Heusler Ni2MnSb (Fm-3m) / DFT (r2SCAN) / shear elastic modulus: 29 GPa / Young's modulus: 81 GPa
trigonal lithium zirconium nitride Li31Zr16N31 (P3m1) / DFT (r2SCAN) / shear elastic modulus: 114 GPa / Young's modulus: 267 GPa
tetragonal CsAl6O2N5 (I-42m) / r2SCAN+rVV10 / shear elastic modulus: 46 GPa / Young's modulus: 107 GPa
inverse Heusler Mn2CoSi (F-43m) / DFT (r2SCAN) / shear elastic modulus: 116 GPa / Young's modulus: 283 GPa